Calculated properties

Within r²SCAN+U, FeScRuO₅ (space group #36) is found to have an E_form of -2.12 eV per atom.
Within PBE0, Ruddlesden-Popper Sr₂HfO₄ is found to have an E_form of -3.26 eV per atom.
Zr₂Zn₂Sn (space group #127) was studied in r2SCAN, where its E_form equals -0.39 eV per atom.
Within r2SCAN, Hf₅C₂ (space group #166) is found to have an E_form of -0.63 eV per atom.
Within r2SCAN, TiTaN₃ (space group #73) is found to have an E_form of -1.42 eV per atom.
Ga₂RuOS₂ (space group #7) was studied in r²SCAN+rVV10, where its E_form equals -0.92 eV per atom.
Within r2SCAN, Cr₂GeO₅ (space group #2) is found to have an E_form of -2.20 eV per atom.
Cu₃WO₅ (space group #51) was studied in r²SCAN+U, where its E_form equals -1.27 eV per atom.
Within r2SCAN, NiCu₆Sn (space group #12) is found to have an E_form of -0.03 eV per atom.
HfVFeC (space group #99) was studied in r2SCAN, where its E_form equals -0.46 eV per atom.
Sr₄O₂(SO₄)S (space group #1) was studied in r2SCAN, where its E_form equals -2.50 eV per atom.
FeCrTe₅ (space group #14) was studied in r²SCAN+rVV10, where its E_form equals -0.17 eV per atom.